## Mo(321) with adsorbed CH3OH
rev-vdW-DF2 results
remark: this method missed its lab check on binding energies
harmonic-oscillator adsorption free energy at 10 Pa, 200 °C: 0.16 eV
harmonic-oscillator adsorption free energy at 10 Pa, 300 °C: 0.39 eV
harmonic-oscillator adsorption free energy at 10 Pa, 400 °C: 0.63 eV